First-principles data

1. tetragonal Co8B3C [P422]: MS0 density of states within about 0.4 eV of the Fermi energy 0.481 states/eV per atom, spin polarization around the Fermi energy -44.20 %, maximum local spin moment 1.361 μB
2. CuAu-I ordered InGaAs2, +3% strain along [001], no Poisson relaxation: r2SCAN (remark: doubtful: the differences between the cells may be largely numerical noise or rounding) wavenumber of the lowest-lying optical phonon at the Brillouin zone centre (negative if imaginary) 71.93 1/cm
3. orthorhombic RbKAuAs [Ama2]: r2SCAN density 5.256 g cm⁻³, mean nearest-neighbour distance 2.974 Å, cell parameter a 6.400 Å, b-axis length 7.664 Å, c lattice constant 10.21 Å, shortest interatomic distance involving Au 2.504 Å
4. InB4PAs4 [I-4]: HSE06 calculated band gap 1.87 eV
5. H8N2IBr [P4mm]: LDA highest Gamma-point phonon wavenumber of the calculated cell 3047 1/cm, mixing energy relative to H4NI and H4NBr in the P4/nmm structure 4.991 meV atom⁻¹
6. orthorhombic MgZnO2 [Cmmm], at 4.5 GPa: PBEsol V/N 11.9 Å³ per atom
7. orthorhombic PrMn2SiGe [Cmcm]: MACE-MPA-0 (machine-learned potential) compression modulus 87 GPa
8. zinc-blende BeS [F-43m], -1% biaxial strain in the (110) plane: OFR2 elastic strain energy 2.083 meV atom⁻¹, avg. in-plane stress (+ = tension) -2.211 GPa
9. CuAuAgIn2 [P3m1]: PBEsol compression modulus 95 GPa
10. Pb2SnS3 [P-3m1]: PBEsol cell parameter a 4.137 Å, c lattice constant 10.13 Å, density 6.959 g cm⁻³, mean nearest-neighbour distance 2.913 Å
11. Ca4Mg2Sb3As [Cm], on the lattice of Sr4Mg2Sb3As: PBEsol (remark: doubtful) static k value 21.2
12. tetragonal ScV3Ru4 [P4/mmm]: AM05 density of states within about 0.2 eV of the Fermi energy 1.138 states/eV per atom
13. monoclinic Sc2S2O6ClF [Pm]: LDA calculated band gap 3.52 eV
14. orthorhombic LaHgS2 [Pmma]: PBEsol calculated band gap 0.00 eV
15. orthorhombic iron diphosphide [Immm]: PET-OMat-S (machine-learned potential) enthalpy of formation -0.24 eV/atom [experiment: FeP2 (Pnnm): formation enthalpy = -46 kcal/mol (298 K)]
16. rhombohedral CaB2SiO6 [R-3], +2% (11-20) biaxial strain, out-of-plane dimension fixed: PBEsol wavenumber of the lowest-lying optical phonon at the Brillouin zone centre (negative if imaginary) 166.0 1/cm, mean high-frequency relative permittivity 3.164, polarization-averaged long-wavelength refractive index 1.779
17. rhombohedral Cd5S2Se2Te [R3m]: AM05 V/N 28.3 Å³ per atom
18. orthorhombic ZrPb3O8 [C222]: PBEsol G_VRH 23.92 GPa, aggregate Young's modulus Y (VRH) 67.46 GPa, highest Gamma-point phonon wavenumber of the calculated cell 676.7 1/cm, Poisson's ratio from the Hill-averaged bulk and shear moduli 0.410, aggregate compressional wave velocity VP 4.599 km s⁻¹, transverse elastic wave velocity in the polycrystal 1.795 km s⁻¹
19. monoclinic Ti2Mo2C3 [C2/m]: PET-OMat-S (machine-learned potential) (remark: without LO-TO splitting) highest-frequency Γ mode without LO–TO splitting 708 1/cm
20. monoclinic MgV2S2O4 [C2/m]: LDA V/N 15.1 Å³ per atom
21. rhombohedral CaSc2ZrO6 [R3], at 2.5 GPa: r2SCAN+D3(BJ) (remark: without LO-TO splitting) highest-frequency Γ mode without LO–TO splitting 681 1/cm
22. Cu2ZrS3 [C2/m]: PBEsol θD^el 283.2 K
23. hexagonal ScHfC2 [P6_3/mmc]: MACE-MPA-0 (machine-learned potential) enthalpy of formation -0.62 eV/atom
24. tetragonal Cs2HfCl4Br2 [I4/mmm]: PET-OMAD-S (machine-learned potential) (remark: without LO-TO splitting) highest-frequency Γ mode without LO–TO splitting 303 1/cm